First-principles data

GGA-PBE predicts that NaYZnF₆ (#146) has a volume of 15.5 Å³ per atom.
r2SCAN+rVV10 gives Ti₂ClF₅ (#38) a volume of 16.6 Å³ per atom.
HSE predicts that BiSb (Pnma) has a calculated band-gap energy of 0.13 eV.
r²SCAN predicts that K2TeI6 (Fm-3m) has a heat of formation of -0.83 eV atom⁻¹.